Compound	Space group	System	Theory	Remark	Result
AlGa3O4F4	P-6m2	-	r2SCAN	-	average ε∞ 2.775; zero-frequency electronic refractive index (directional average) 1.666; optical birefringence (extraordinary minus ordinary) -0.052
K2AlO2F	P-3m1	-	r2SCAN	-	me* 0.46 m0
trigonal HgCd5Se2Te4	P3m1	-	r2SCAN	-	me* 0.06 m0
tetragonal Ba2CoAuN	P4/mmm	at 4.5 GPa	PBEsol+DMFT	-	theoretical bandgap energy 0.00 eV
anti-ReO3 Cu3N	-	-	HSE06	-	min. optical phonon freq. at Γ (imag. as negative) 106.1 1/cm
tetragonal Ag2HgPbTe4	I-42m	-	r2SCAN	-	V/N 34.8 A^3/atom
orthorhombic Hf2MnVPt4	Cmmm	-	PET-OMat-S (machine-learned potential)	-	B0 146 GPa
Mn5Hg3S8	P3m1	-	PET-OMat-S (machine-learned potential)	not the ground state	B0 56 GPa